* AuCuIn8 in C222: LDA (remark: doubtful) density of states within about 0.2 eV of the Fermi level 0.363 states/eV per atom
* hcp La in P63/mmc, (10-10) surface, 6.3 Å film: LDA density of states within about 0.2 eV of the Fermi level 2.095 states/eV per atom
* FeCu3 in P4/mmm, (110) surface, 7.2 Å film: PBE magnetic moment 0.69 μB per atom
* tetragonal calcium tungsten oxide in I4_1/a, No. 88, (001) face, 5.8 Å slab: PBEsol (remark: doubtful: it includes the strain energy of another functional's geometry) surface energy 0.53 J/m²
* tetragonal NbTaHfC3 in I4mm, No. 107: PW91 density of states within about 0.2 eV of the Fermi level 0.322 states/eV per atom
* rhombohedral dititanium carbide in R-3m, No. 166: PBEsol volume 12.8 Å³ per atom
* rhombohedral GaIn3SbP3 in R3m, No. 160: r2SCAN lattice constant a 8.405 Å, lattice constant c 10.37 Å
* trigonal PdTeSe in P3m1, No. 156, (11-20) face, 7.9 Å slab: SevenNet-l3i5 (machine-learned potential) surface energy 0.44 J/m²
* orthorhombic SnSiO4 in Cmmm, No. 65, (010) face, 6.4 Å slab: PBE ionization energy 7.49 eV
* tetragonal Zn5S2Se2Te in I-4m2, No. 119, (100) face, 4.0 Å slab: PBE+D3(BJ) ionization energy 5.22 eV
* rock-salt niobium(IV) carbide in Fm-3m, No. 225, (110) face, 6.3 Å slab: PET-OMAD-S (machine-learned potential) surface energy 3.21 J/m²; vs measured: NbC (Fm-3m): mean surface energy 2.35 J/m²
* cubic Sn2Au in Fm-3m, No. 225, (111) face, 3.8 Å slab: revPBE (remark: doubtful: it includes the strain energy of another functional's geometry) surface energy 0.17 J/m²